{"formula": "In4 La3 Rh1", "sg": "Im3̄m", "xc": "r²SCAN", "remark": "doubtful: the cell and its end members may not have kept one structure", "alloy formation enthalpy from the Pm3̄m parent compounds RhIn and LaIn [meV/atom]": 333.5}